Computed values

According to r2SCAN, 3R-silver gallium oxide has a crystallographic density D$_x$ of 7.27 g/cm3, an E$_{hull}$ (compound itself excluded from the hull) of -63 meV per atom and a crystal binding energy relative to isolated atoms of 4.27 eV per atom.
At the PBEsol level, NbCaB$_4$ in P6/mmm shows a crystallographic density D$_x$ of 4.76 g/cm3, an E$_{hull}$ (compound itself excluded from the hull) of -6 meV per atom and a Fermi-level density of states of 0.34 per eV per atom.
According to r2SCAN+rVV10, Cd7P10 in Fdd2 has a crystallographic density D$_x$ of 4.97 g/cm3, an E$_{hull}$ (compound itself excluded from the hull) of 7 meV per atom and a crystal binding energy relative to isolated atoms of 2.79 eV per atom.
At the optB86b-vdW level, SbTeSe3 in P21/m shows a crystallographic density D$_x$ of 5.43 g/cm3, an E$_{hull}$ (compound itself excluded from the hull) of 102 meV per atom and a Fermi-level density of states of 0.36 per eV per atom.
According to r2SCAN, CuCdIn in Fmmm has a crystallographic density D$_x$ of 8.55 g/cm3, an E$_{hull}$ (compound itself excluded from the hull) of 47 meV per atom, a crystal binding energy relative to isolated atoms of 2.45 eV per atom and a Fermi-level density of states of 0.28 per eV per atom.
At the r2SCAN level, Rh$_4$LaGe$_6$ in I-42m shows a crystallographic density D$_x$ of 8.32 g/cm3, an E$_{hull}$ (compound itself excluded from the hull) of 44 meV per atom, a crystal binding energy relative to isolated atoms of 5.08 eV per atom and a Fermi-level density of states of 0.31 per eV per atom.
At the r2SCAN level, In$_{32}$Sc$_{15}$YO$_{72}$ in P3 shows a crystallographic density D$_x$ of 6.20 g/cm3, an E$_{hull}$ (compound itself excluded from the hull) of 43 meV per atom and a crystal binding energy relative to isolated atoms of 5.36 eV per atom.
At the r2SCAN level, Mg$_2$SrF$_6$ in P-31m shows a crystallographic density D$_x$ of 3.39 g/cm3, an E$_{hull}$ (compound itself excluded from the hull) of 21 meV per atom and a crystal binding energy relative to isolated atoms of 5.11 eV per atom.
According to r2SCAN, Sr4V4O11 in R-3m has a crystallographic density D$_x$ of 4.88 g/cm3, an E$_{hull}$ (compound itself excluded from the hull) of 18 meV per atom and a crystal binding energy relative to isolated atoms of 5.96 eV per atom.
According to r2SCAN+rVV10, NaCl-type holmium monotelluride (treated as non-magnetic) has a crystallographic density D$_x$ of 8.65 g/cm3 and a Fermi-level density of states of 0.526 per eV per atom.
According to r2SCAN, Ga$_3$Fe$_2$ in I4/mmm has a crystallographic density D$_x$ of 7.88 g/cm3, a crystal binding energy relative to isolated atoms of 3.52 eV per atom and a Fermi-level density of states of 0.489 per eV per atom.
According to HSE06, B2 cadmium oxide has a crystallographic density D$_x$ of 8.87 g/cm3 and an E$_{hull}$ (compound itself excluded from the hull) of 461 meV per atom. Experiment gives CdO (cubic, Fm-3m) a density of 8150 kg/m³ (298 K).
According to vdW-DF3-opt2, Th$_2$PI$_2$ in P-3m1 has a crystallographic density D$_x$ of 7.73 g/cm3, an E$_{hull}$ (compound itself excluded from the hull) of -78 meV per atom and a Fermi-level density of states of 0.45 per eV per atom.
At the r2SCAN level, Ag2MgGeSe4 in I-4 shows a crystallographic density D$_x$ of 5.05 g/cm3, an E$_{hull}$ (compound itself excluded from the hull) of 11 meV per atom and a crystal binding energy relative to isolated atoms of 3.23 eV per atom.
According to r2SCAN, ZnCa$_2$AsN in P2$_1$/m has a crystallographic density D$_x$ of 3.98 g/cm3, an E$_{hull}$ (compound itself excluded from the hull) of -35 meV per atom and a crystal binding energy relative to isolated atoms of 3.71 eV per atom.
At the r2SCAN level, AcMg6Zn4 in P-6m2 shows a crystallographic density D$_x$ of 4.55 g/cm3, an E$_{hull}$ (compound itself excluded from the hull) of -5 meV per atom, a crystal binding energy relative to isolated atoms of 1.97 eV per atom and a Fermi-level density of states of 0.27 per eV per atom.
According to PBEsol, Sn$_5$Se$_7$ in C2/m has a crystallographic density D$_x$ of 6.11 g/cm3, an E$_{hull}$ (compound itself excluded from the hull) of 17 meV per atom and a Fermi-level density of states of 0.24 per eV per atom.
At the r2SCAN+rVV10 level, Sm$_2$BaS$_4$ in Pnma shows a crystallographic density D$_x$ of 5.07 g/cm3 and an E$_{hull}$ (compound itself excluded from the hull) of -40 meV per atom. When Sm2BaS4 (Pnma) is measured, the density is 4.98 g/cm³ (CaFe2O4 type, low-temperature modification, X-ray density).
According to r2SCAN, cubic zinc nitride has a crystallographic density D$_x$ of 6.49 g/cm3, an E$_{hull}$ (compound itself excluded from the hull) of -23 meV per atom and a crystal binding energy relative to isolated atoms of 2.83 eV per atom. Measurements on it find a density of 6.22 g/cm³ (cubic D5_3 type).
According to r2SCAN, lautite (CuAsS) in Pnma has a crystallographic density D$_x$ of 4.90 g/cm3, an E$_{hull}$ (compound itself excluded from the hull) of -12 meV per atom, a crystal binding energy relative to isolated atoms of 3.48 eV per atom and a Fermi-level density of states of 0.02 per eV per atom. When CuAsS (lautite, Pna21) is measured, the density is 4.9 g/cm³.
According to r2SCAN, CuAu-ordered Ga$_{0.5}$Al$_{0.5}$As has a crystallographic density D$_x$ of 4.49 g/cm3, an E$_{hull}$ (compound itself excluded from the hull) of 4 meV per atom and a crystal binding energy relative to isolated atoms of 3.57 eV per atom.
According to r2SCAN, BeZn$_3$Te$_4$ in I-42m has a crystallographic density D$_x$ of 5.50 g/cm3, an E$_{hull}$ (compound itself excluded from the hull) of 7 meV per atom and a crystal binding energy relative to isolated atoms of 2.69 eV per atom.
At the r2SCAN+rVV10 level, CrTeCl in P3m1 shows a crystallographic density D$_x$ of 4.81 g/cm3, an E$_{hull}$ (compound itself excluded from the hull) of 19 meV per atom and a crystal binding energy relative to isolated atoms of 3.46 eV per atom.
According to r2SCAN, SnPd$_7$Sb$_2$ in I4/mmm has a crystallographic density D$_x$ of 10.25 g/cm3, an E$_{hull}$ (compound itself excluded from the hull) of 30 meV per atom, a crystal binding energy relative to isolated atoms of 4.15 eV per atom and a Fermi-level density of states of 0.27 per eV per atom.